Crystal, Symmetry, System, Theory, Remark, Result, experiment
copper iron antimonide (CuFeSb), R3m, "Co substituting for Cu (CoCu) (8-fold site), on 1 of 8 sublattice sites", DFT-r2SCAN, -, density of states within about 0.4 eV of the Fermi level 0.463 states/eV per atom; spin polarisation near the Fermi level -19.63 %; largest spin moment on one atom 3.092 μB, -
rutile-type IrO2, -, "Zn substituting for Ir (ZnIr), on 1 of 8 sublattice sites", DFT-PBEsol, -, density of states within about 0.4 eV of the Fermi level 0.473 states/eV per atom, -
Ta2MnCo intermetallic, P4/mmm, "neutral vacant Ta site (VTa), 32-atom simulation cell", DFT-r2SCAN, -, density of states within about 0.4 eV of the Fermi level 0.444 states/eV per atom; spin polarisation near the Fermi level 48.19 %; net spin moment of the cell 11.13 μB; largest spin moment on one atom 1.577 μB, -
tantalum gallium aluminum carbide (Ta4GaAlC2), P-6m2, -, SOGGA, -, density of states within about 0.4 eV of the Fermi level 0.333 states/eV per atom, -
Au3Ag2In3 intermetallic, P63/mcm, -, DFT-PBEsol, -, density of states within about 0.4 eV of the Fermi level 0.272 states/eV per atom, -
B2 MnPd, Pm-3m, -, DFT-r2SCAN, -, density of states within about 0.4 eV of the Fermi level 0.481 states/eV per atom; largest spin moment on one atom 4.287 μB, "MnPd (CuAuI type, P4/mmm): ordered moment = 4.4 μB (for Mn, 298 K, neutron diffraction)"
Fe2CoPt3Ni2 intermetallic, Pmmm, "Al substituting for Fe (AlFe), on 1 of 8 sublattice sites", DFT-PBEsol, -, density of states within about 0.4 eV of the Fermi level 0.783 states/eV per atom; spin polarisation near the Fermi level -33.67 %; net spin moment of the cell 36.95 μB; largest spin moment on one atom 3.011 μB, -
TiSbTe, C2/m, -, DFT-PBEsol, "doubtful: the average over energy may be far from the value at the Fermi level itself, and can even change the other way", density of states within about 0.4 eV of the Fermi level 0.287 states/eV per atom, -
titanium zinc nitride (Ti4ZnN3), P63/mmc, "Al substituting for Zn (AlZn), with 12.5% aluminum", HISS, -, density of states within about 0.4 eV of the Fermi level 0.315 states/eV per atom, -
PbO2, Pnma, -, MS0, "doubtful: the average over energy may be far from the value at the Fermi level itself, and can even change the other way", density of states within about 0.4 eV of the Fermi level 0.608 states/eV per atom, -
calcium zinc indium nitride (CaZnIn2N2), Imma, -, GAM, doubtful, density of states within about 0.4 eV of the Fermi level 0.219 states/eV per atom, -
Nb3Mo3AgAl intermetallic, R3, "neutral vacant Ag site (VAg), 32-atom simulation cell", DFT-HSE06, -, density of states within about 0.4 eV of the Fermi level 0.748 states/eV per atom, -